{"compound": "baddeleyite-type HfO2", "system": "complex formed by O-site C and a missing O atom", "method": "HSE06 hybrid DFT", "binding energy (> 0 is attractive) for C_O^{2+} + v_O^{2+} ⇌ (C_O-v_O)^{4+} [eV]": 0.24, "binding energy (> 0 is attractive) for C_O^{2-} + v_O^{2+} ⇌ (C_O-v_O)^{0} [eV]": 2.00, "binding energy (> 0 is attractive) for C_O^{2-} + v_O^{+} ⇌ (C_O-v_O)^{-} [eV]": 1.10, "binding energy (> 0 is attractive) for C_O^{2-} + v_O^{0} ⇌ (C_O-v_O)^{2-} [eV]": 0.29}
{"compound": "monoclinic ZrO2", "space_group": "P21/c", "system": "N on O's site next to Y on Zr's site", "method": "HSE06 hybrid DFT", "remark": "N_O–Y_Zr(+6) has rearranged away from the named sites; the host may rearrange around N_O–Y_Zr(+6); N_O–Y_Zr(+6) may not be converged; the host may rearrange around Y_Zr(+1)", "binding energy (> 0 is attractive) for Fermi level at the host's own trapped hole's level [eV]": 1.05}